In<sub>2</sub>GaSbAs<sub>2</sub> in Imm2, #44
functional: PET-MAD-S 1.6 (machine-learned potential)
ΔH<sub>f</sub>: -0.31 eV per atom

Hg3AsBi in Cmme
functional: AM05
remark: doubtful: it relaxed to a cell whose proportions differ from the given one's by over 8%
ΔH<sub>f</sub>: 0.12 eV per atom

Ga<sub>3</sub>Te<sub>2</sub>S in P-3m1, #164, P3m1 atomic arrangement with 17% mixed pairs
functional: DFT (PBEsol)
ΔH<sub>f</sub>: -0.29 eV per atom

LiScHfZrO<sub>6</sub> in I-4, #82
functional: RPBE
ΔH<sub>f</sub>: -2.96 eV per atom

In<sub>4</sub>PAs<sub>2</sub>Sb in Amm2, #38
functional: PET-OMat-S (machine-learned potential)
ΔH<sub>f</sub>: -0.17 eV per atom

CuZnO<sub>2</sub> in P-4m2, #115
functional: rSCAN
remark: doubtful: it includes the strain energy of another functional's geometry
ΔH<sub>f</sub>: -1.07 eV per atom

ZrMoN<sub>2</sub> in P-3m1, #164
functional: DFT (PBE)
ΔH<sub>f</sub>: -0.84 eV per atom

MgZn<sub>2</sub>Te<sub>3</sub> in P3m1, #156
functional: PBEsol+D3
remark: doubtful: it includes the strain energy of another functional's geometry
ΔH<sub>f</sub>: -0.48 eV per atom

SrAl2SnO6 in R32
functional: MACE-MPA-0 (machine-learned potential)
ΔH<sub>f</sub>: -2.54 eV per atom

CdSc<sub>2</sub>S<sub>4</sub> in Ama2, #40
functional: r2SCAN meta-GGA
remark: doubtful: it includes the strain energy of another functional's geometry
ΔH<sub>f</sub>: -1.59 eV per atom

Ni<sub>3</sub>Sn<sub>3</sub>Bi in Cm, #8
functional: revPBE
remark: doubtful: it includes the strain energy of another functional's geometry
ΔH<sub>f</sub>: -0.13 eV per atom

HgZnGaAs2 in P2/m
functional: DFT (PBE)
ΔH<sub>f</sub>: 0.10 eV per atom

VPtS4 in P2/m
functional: PBE+D3(BJ)
ΔH<sub>f</sub>: -0.61 eV per atom

HfVO<sub>4</sub> in P2<sub>1</sub>, #4, spin-polarized, FM
functional: DFT-LDA
remark: doubtful: it includes the strain energy of another functional's geometry
ΔH<sub>f</sub>: -3.32 eV per atom

PbSi<sub>3</sub>C<sub>2</sub>Ge<sub>2</sub> in P3m1, #156
functional: DFT (PBEsol)
remark: doubtful: it includes the strain energy of another functional's geometry
ΔH<sub>f</sub>: 0.17 eV per atom

PbSi5C3Ge3 in P3m1
functional: r2SCAN meta-GGA
remark: doubtful: it includes the strain energy of another functional's geometry
ΔH<sub>f</sub>: 0.43 eV per atom

Pb2ZrTiO6 in Pmm2
functional: r2SCAN meta-GGA
remark: doubtful: it includes the strain energy of another functional's geometry
ΔH<sub>f</sub>: -2.66 eV per atom

TiNbPt<sub>4</sub>Al<sub>2</sub> in P4/mmm, #123
functional: PET-OMat-S (machine-learned potential)
ΔH<sub>f</sub>: -0.81 eV per atom

SrPtSb in P-6m2, #187
functional: r2SCAN meta-GGA
ΔH<sub>f</sub>: -1.08 eV per atom

WZrS<sub>2</sub>Te<sub>2</sub> in P-6m2, #187
functional: PBE+D3(BJ)
ΔH<sub>f</sub>: -0.79 eV per atom

Ba2ZrPbO6 in Fm-3m
functional: DFT (PBE)
ΔH<sub>f</sub>: -2.49 eV per atom

GaInY<sub>2</sub>N<sub>4</sub> in P2/m, #10
functional: AM05
remark: doubtful: it includes the strain energy of another functional's geometry
ΔH<sub>f</sub>: -0.75 eV per atom

Na<sub>3</sub>AsS<sub>4</sub> in I-43m, #217
functional: r2SCAN meta-GGA
ΔH<sub>f</sub>: -0.94 eV per atom

PbBe<sub>3</sub>O<sub>4</sub> in P-62c, #190
functional: MACE-MPA-0 (machine-learned potential)
ΔH<sub>f</sub>: -2.37 eV per atom

FeMoPSb in Pm, #6
functional: r2SCAN meta-GGA
remark: doubtful: it includes the strain energy of another functional's geometry
ΔH<sub>f</sub>: -0.07 eV per atom

Zr<sub>3</sub>Sn<sub>3</sub>N<sub>8</sub> in Imm2, #44
functional: r2SCAN meta-GGA
remark: doubtful: it includes the strain energy of another functional's geometry
ΔH<sub>f</sub>: -0.77 eV per atom

AlPS<sub>4</sub>, atomically thin sheet
functional: DFT (PBE)
remark: doubtful: it includes the strain energy of another functional's geometry
ΔH<sub>f</sub>: -0.56 eV per atom

LiPt<sub>4</sub>PBi<sub>2</sub> in P4/mmm, #123
functional: MACE-MPA-0 (machine-learned potential)
ΔH<sub>f</sub>: -0.24 eV per atom

Ta5AlSiC3 in R3m
functional: vdW-DF-C09
ΔH<sub>f</sub>: -0.63 eV per atom

HfTi3C4 in C2/m
functional: DFT (PBE)
ΔH<sub>f</sub>: -0.88 eV per atom

YSc5In2N8 in R3m
functional: r2SCAN meta-GGA
ΔH<sub>f</sub>: -1.56 eV per atom

Ag<sub>2</sub>TaNbO<sub>6</sub> in R3, #146
functional: r2SCAN meta-GGA
ΔH<sub>f</sub>: -2.15 eV per atom